DFT results

When trigonal Ga3AlPSb3 (P3m1) is calculated with SevenNet-l3i5 (machine-learned potential), the average volume per atom is 26.8 Å3/atom.
When Hf2TiNi2 (Immm) is calculated with DFT (PBEsol), the θD from the mean sound velocity is 243.3 K.
We ran DFT (r2SCAN) on the (110) surface of ScPdAuZn (F-43m) (6.8 Å film) and found that its mean NN distance is 2.704 Å, its film thickness measured between the outermost atomic centers is 4.645 Å and its shortest interatomic distance is 2.635 Å.
When the monoclinic Pb4SnS5 (110) surface (C2/m) (7.8 Å film) is calculated with DFT (PBEsol), the valence band maximum below the vacuum level is 4.75 eV.
When a neutral vacant La site (Va_La) (site 1 of 2) in rhombohedral La2YLuO6 (R3) (30-atom cell) is calculated with r²SCAN+D3(BJ)-ATM, the total spin magnetic moment of the cell is 3 μ_B and the maximum spin magnetic moment on a single atom is 0.461 μ_B.
We ran DFT (PBEsol) on L12 FePt3 (Pm-3m) (remark: not the ground state) and found that its mean density of states in a window of roughly ±0.4 eV centred on EF is 1.089 states/eV per atom, its near-EF spin polarization is -40.45 % and its maximum spin magnetic moment on a single atom is 3.269 μ_B. In experiments on FePt3 (Pm-3m), the ordered moment is 3.3 μB (for Fe).
We ran DFT (r2SCAN) on orthorhombic BaZnGa (Pnma) and found that its unit-cell parameter a is 8.188 Å, its cell length b is 4.965 Å and its cell parameter along the c axis is 7.561 Å.
We ran r²SCAN-L on tetragonal Pd2Al (I4/mmm) and found that its mean density of states in a window of roughly ±0.2 eV centred on EF is 0.361 states/eV per atom and its average Fermi velocity is 7.148 10⁵ m/s.
When the orthorhombic Sc2Pt4AlGe (010) surface (Amm2) (3.5 Å film) is calculated with hybrid DFT (HSE06) (remark: doubtful), the mean density of states in a window of roughly ±0.2 eV centred on EF is 0.394 states/eV per atom.
We ran DFT (r2SCAN) on Ti-site Nb (Nb_Ti) in orthorhombic Ti2MoGe6 (C222) (1 in 8) and found that its unit-cell parameter a is 4.895 Å, its cell length b is 8.501 Å, its cell parameter along the c axis is 6.711 Å, its mean distance between the dopant and its 10 nearest neighbours is 2.777 Å and its ΔV/V (per-atom volumes) is 0.264 %.
When the rhombohedral KTlO2 (11-20) surface (R-3m) (5.2 Å film) is calculated with HISS, the CBM depth below vacuum is 2.38 eV.
When a film, in (100) orientation, of Ta4Ga2C (about 7 Å thick (on the ordered crystal's own axes)) is calculated with rMS-RPBEl, the E_vac − EF is 4.22 eV.
We ran r²SCAN+rVV10 on the (11-20) surface of CdGeTeO6 (P312) (10.1 Å film) and found that its CBM depth below vacuum is 6.22 eV.
When orthorhombic Ca2BiPO6 (Cmc2_1) is calculated with DFT (PBEsol), the GH is 31.62 GPa, the VRH-averaged elastic modulus E is 82.70 GPa, the highest Γ-point phonon frequency of the simulation cell is 1009 cm-1, the ν_VRH is 0.308, the longitudinal sound speed in the polycrystalline material is 4.792 km/s and the isotropic aggregate VS is 2.526 km/s.
When monoclinic Mg2Ge2PSbAs2 (C2) is calculated with DFT (r2SCAN), the hole effective mass mh* harmonically averaged over directions is 0.198 m0, the GH is 27.95 GPa, the VRH-averaged elastic modulus E is 72.27 GPa, the mixing enthalpy with respect to C2 Mg2Ge2PAs3 and C2 Mg2Ge2PSb3 is 7.587 meV/atom, the ν_VRH is 0.293 and the longitudinal sound speed in the polycrystalline material is 4.857 km/s.
We ran OFR2 on Ir-site Cu (Cu_Ir) in tetragonal Ta4Ir (I4/m) (1 in 5) and found that its mean density of states in a window of roughly ±0.4 eV centred on EF is 0.724 states/eV per atom.
When TeSO4 (Ima2) is calculated with DFT (PBEsol), the absorption edge at α = 10 μm⁻¹ is 3.271 eV, the reflectance R at λ = 589 nm is 16.43 %, the n(589 nm) is 2.364, the k at 589 nm is 0.000, the n(193 nm) is 1.880 and the k at 193 nm is 1.031.
We ran PET-OMat-S (machine-learned potential) on a neutral vacant C site (Va_C) (site 4 of 6) in monoclinic TiSi2C3 (Cm) (48-atom cell, from the pure elements) and found that its ΔEf is 1.69 eV.
When O-site F (F_O) in tetragonal Ba2HfNbO6 (I4/mmm) (1 in 18) is calculated with DFT (PBEsol), the substitutional energy is 0.94 eV.
We ran DFT (PBEsol) on tetragonal Ag2CuTaTe4 (P-42m) and found that its hole effective mass mh* harmonically averaged over directions is 0.499 m0, its GH is 14.19 GPa, its VRH-averaged elastic modulus E is 36.00 GPa, its elastic modulus C11 is 49.45 GPa, its elastic modulus C12 is 12.62 GPa and its elastic modulus C13 is 14.30 GPa.
When a neutral vacant Hf site (Va_Hf) in orthorhombic HfTa3Si2 (Fmm2) (36-atom cell) is calculated with MS0, the mean density of states in a window of roughly ±0.4 eV centred on EF is 0.548 states/eV per atom.
When vanadium-site Se (Se_V) (4-fold site) in beta-vanadium(V) oxide (1 in 8) is calculated with r²SCAN+D3(BJ), the unit-cell parameter a is 6.291 Å, the cell length b is 3.544 Å, the mean distance between the dopant and its 4 nearest neighbours is 1.774 Å and the ΔV/V (per-atom volumes) is 1.789 %.
We ran rVV10 on PoBiBr (P3m1) and found that its elastic modulus C13 is 20.29 GPa, its elastic modulus C33 is 36.95 GPa, its elastic modulus C44 is 15.96 GPa and its ν_VRH is 0.290.
We ran TASK on the orthorhombic Fr2TeS2 (110) surface (Cmc2_1) (19.2 Å film) and found that its CBM depth below vacuum is 1.14 eV.
We ran rMS-RPBEl on L12 Ni3In and found that its mean density of states in a window of roughly ±0.4 eV centred on EF is 0.733 states/eV per atom, its near-EF spin polarization is -47.10 % and its maximum spin magnetic moment on a single atom is 0.349 μ_B.
We ran r²SCAN+D3(BJ) on a sheet of MoSSe (Pmma) (1 layer) and found that its energy of cleavage is 0.44 J/m^2.
We ran r²SCAN+rVV10 on monoclinic WHfTeS3 (Cm) and found that its enthalpy of formation is -0.96 eV per atom.
When cubic Nb2VMo (Fm-3m) is calculated with DFT (PBEsol), the mean density of states in a window of roughly ±0.2 eV centred on EF is 1.221 states/eV per atom, the average Fermi velocity is 5.049 10⁵ m/s, the GH is 41.82 GPa, the VRH-averaged elastic modulus E is 117.6 GPa, the elastic modulus C11 is 314.3 GPa and the elastic modulus C12 is 154.9 GPa.
When tetragonal CsIBrF (I4/mmm) is calculated with DFT (PBEsol), the K0 is 17 GPa.
We ran rVV10 on monoclinic Pt2SSe3 (P2_1/m) and found that its calculated energy band gap is 0.00 eV.
When Co-site Zn (Zn_Co) (14-fold site) in monoclinic RuCo2Ni2Al5 (Cm) (1 in 6) is calculated with DFT (PBEsol), the mean density of states in a window of roughly ±0.4 eV centred on EF is 0.477 states/eV per atom, the near-EF spin polarization is -4.33 %, the total spin magnetic moment of the cell is 2.684 μ_B and the maximum spin magnetic moment on a single atom is 0.539 μ_B.
When neutral antisite Zr on the Co sublattice (Zr_Co) in tetragonal Zr3Co2Au (P4/mmm) (24-atom cell) is calculated with DFT (PBEsol), the mean density of states in a window of roughly ±0.4 eV centred on EF is 1.063 states/eV per atom, the total spin magnetic moment of the cell is 0.052 μ_B, the maximum spin magnetic moment on a single atom is 0.022 μ_B and the near-EF spin polarization is -0.02 %.